| Formula | Space group | Case | Functional | Average volume per atom [A^3/atom] |
|---|---|---|---|---|
| GeSi3 | Cm, #8 | -2% biaxial strain in the (001) plane | PBEsol | 20.1 |